Computed values

Crystal	Symmetry	Case	Theory	Remark	E_f [eV atom⁻¹]	lab value
trigonal ordered Cs0.5Na2Li0.5Bi	#156	-	optPBE-vdW	doubtful: it includes the strain energy of another functional's geometry	-0.39	-
orthorhombic FeMnYSi2	#22	F222 order	PET-OMat-S (machine-learned potential)	-	-0.66	-
orthorhombic LaGaSbBi	#20	-	DFT-PBEsol	-	-0.67	-
CaAu4Sb2	R-3m	-	PET-MAD-S 1.6 (machine-learned potential)	-	-0.30	-
tetragonal Ag2Y3La	#123	-	BEEF-vdW	-	-0.19	-
TaCoSi	F-43m	-	DFT (LDA)	-	-0.74	-
tetragonal In3Zn5La2	#115	-	DFT-r2SCAN	-	-0.42	-
NiCu15	P-6m2	-	DFT-r2SCAN	-	0.02	-
orthorhombic TlRb2PO4	#44	-	DFT-HSE06	-	-2.04	-
ZrPtAu7	Imm2	-	DFT-HSE06	-	-0.21	-
tetragonal WNbGe	#129	-	vdW-DF2	doubtful: it includes the strain energy of another functional's geometry	0.16	-
cubic Ru7V	#225	-	optB86b-vdW	doubtful: it includes the strain energy of another functional's geometry	0.01	-
rhombohedral NbS2	#166	-	r²SCAN+D3(BJ)	-	-1.25	NbS2 (phase not stated): formation enthalpy -356 kJ/mol (298.15 K)
tetragonal Co2Zr2GeSb	#122	-	DFT-r2SCAN	-	-0.63	-
tetragonal FeMn7	#139	-	DFT-r2SCAN	doubtful: it includes the strain energy of another functional's geometry	0.24	-
trigonal Pt2TiS2Se4	#164	-	DFT (LDA)	doubtful: it includes the strain energy of another functional's geometry	-0.70	-
orthorhombic SnIrHf	#62	-	DFT-r2SCAN	-	-0.59	-
monoclinic PbCa2SrTe4	#10	-	DFT-r2SCAN	-	-1.58	-
trigonal BaSbAsO6	#149	-	MACE-MPA-0 (machine-learned potential)	-	-1.99	-
tetragonal LaAsSb	#129	-	mBEEF	doubtful: it includes the strain energy of another functional's geometry	-0.97	-
BaSrAu2Si2	P-6m2	-	PET-OMAD-S (machine-learned potential)	-	-0.66	-
monoclinic CuNiY2	#11	-	DFT-PBEsol	-	-0.34	-
monoclinic MgSrBa2Te4	#10	-	DFT-PBEsol	-	-1.47	-
trigonal MoZrS2Te2	#156	-	r²SCAN+D3(BJ)	-	-0.89	-
Ge4S2SeTe	P4/mmm	-	SevenNet-0 (machine-learned potential)	-	-0.10	-
Cu2C2N2SeO	P3m1	-	DFT-r2SCAN	-	0.07	-
tetragonal MgGeZn2O4	#121	-	MACE-MPA-0 (machine-learned potential)	-	-1.63	-
monoclinic TiWTe4	#8	-	r²SCAN+rVV10	-	-0.35	-
orthorhombic GaPt8Ge2	#71	-	PET-OMat-S (machine-learned potential)	-	-0.34	-
Zr8In4GaSn3	I4/mmm	-	vdW-DF2	doubtful: it includes the strain energy of another functional's geometry	-0.08	-
tetragonal GaNi2Co	#123	-	SevenNet-l3i5 (machine-learned potential)	-	-0.23	-
monoclinic GaSnSiN3	#9	-	DFT (LDA)	-	-0.64	-